First-principles data

r2SCAN+D3(BJ)-ATM run on silver cadmium indium selenide AgCd2InSe4 in Cm finished: ΔEf = -0.61 eV per atom
GGA-PBEsol run on GeO8Sn2Zr in I-4 finished: ΔEf = -2.10 eV per atom
GGA-PBEsol run on ZrSc3Ag4Ga4 in C2/m finished: ΔEf = -0.45 eV per atom
MACE-MPA-0 (machine-learned potential) run on BrINa4O in I4mm finished: ΔEf = -1.47 eV per atom
OFR2 run on AlBGa2Sb4 in P3m1 finished: ΔEf = 0.06 eV per atom
GGA-PBEsol run on platinum boride PtB in P-3m1 finished: ΔEf = -0.21 eV per atom
GGA-PBEsol run on ordered Hf0.5Zr0.5N in R-3m finished: ΔEf = -1.91 eV per atom
PET-OMat-S (machine-learned potential) run on scandium aluminum nitride Sc2AlN3 in Pmmm finished: ΔEf = -1.62 eV per atom
r2SCAN+D3(BJ) run on palladium tin selenide Pd5SnSe2 in I4/mmm finished: ΔEf = -0.42 eV per atom
GGA-PBEsol run on Rb2PbCd2Te4 in C2/m finished: ΔEf = -0.64 eV per atom
HSE run on silver indium aluminum selenide Ag2InAlSe4 in I-4 finished: ΔEf = -0.67 eV per atom
HSE run on intermetallic LuNi4In in F-43m finished: ΔEf = -0.35 eV per atom
r2SCAN+rVV10 run on B2 AuMg in Pm-3m finished: ΔEf = -0.58 eV per atom
r²SCAN run on Ti2PtAu in P4/mmm finished: ΔEf = -0.64 eV per atom
PET-OMAD-S (machine-learned potential) run on intermetallic NbPtAl2 in P4/mmm finished: ΔEf = -0.62 eV per atom
MACE-MPA-0 (machine-learned potential) run on intermetallic TiNbVW in F-43m finished: ΔEf = 0.02 eV per atom
r2SCAN+rVV10 run on calcium yttrium copper silicide CaYCuSi in F-43m finished: ΔEf = -0.39 eV per atom
GGA-PBEsol run on cesium rubidium sodium arsenide Cs2RbNa3As2 in R-3m finished: ΔEf = -0.30 eV per atom
HSE run on magnesium mercury zinc telluride Mg2HgZn5Te8 in P3m1 finished: ΔEf = -0.67 eV per atom
GAM run on Cs2KRbSSe in I212121 finished: ΔEf = -0.87 eV per atom
HSE run on intermetallic Au2AgGa in I4/mmm finished: ΔEf = -0.09 eV per atom
MS-B86bl run on intermetallic CaAl3 in Fm-3m finished: ΔEf = 0.08 eV per atom
PET-OMat-S (machine-learned potential) run on Ba2SrIn in P4/mmm finished: ΔEf = -0.24 eV per atom
PET-OMat-S (machine-learned potential) run on intermetallic Zr3MoCu2 in P4/mmm finished: ΔEf = -0.10 eV per atom
rVV10 run on ordered Sn0.5Ge2.5Pb in Cmm2 finished: ΔEf = 0.18 eV per atom
rev-vdW-DF2 run on Pb2SiGe3 in P3m1 (remark: doubtful: it includes the strain energy of another functional's geometry) finished: ΔEf = 0.29 eV per atom
r²SCAN run on lanthanum iridium copper carbide La2IrCuC in P4/mmm finished: ΔEf = -0.44 eV per atom
GGA-PBEsol run on Cd3S2Se in C2/c finished: ΔEf = -0.53 eV per atom
DFT-LDA run on C2HfSi in R3m finished: ΔEf = 0.00 eV per atom
r2SCAN+SOC run on BeZnS2 in Pmn21 finished: ΔEf = -1.10 eV per atom
PET-OMat-S (machine-learned potential) run on manganese cobalt germanide Mn3Co4Ge in I4/mmm finished: ΔEf = -0.16 eV per atom
AM05 run on HfTiNi6 in P-6m2 finished: ΔEf = -0.51 eV per atom